| Formula | Space group | Functional | Remark | Energy of mixing from Ge2S2SeTe and Sn2S2SeTe in the Pm structure [meV/atom] |
|---|---|---|---|---|
| SnGeS2SeTe | P1 | DFT-LDA | doubtful: it includes the strain energy of another functional's geometry | 24.94 |